First-principles data

- cubic Sr4P2Te (space group Fd-3m, cubic): r2SCAN+rVV10 one-dimensional rms displacement of Sr atoms at 298 K 0.139 Å, one-dimensional rms displacement of P atoms at 298 K 0.137 Å, one-dimensional rms displacement of Te atoms at 298 K 0.151 Å